ZrTiIr (I4mm) by r2SCAN meta-GGA => D_calc 10.60 g/cm^3, energy relative to the most stable decomposition products 167 meV/atom, E_coh 6.50 eV per atom, Fermi-level density of states 0.46 per eV per atom